According to HSE, RbKSn2Bi2 in No. 156 has a calculated ε(lowest unoccupied) − ε(highest occupied) of 0.169 eV.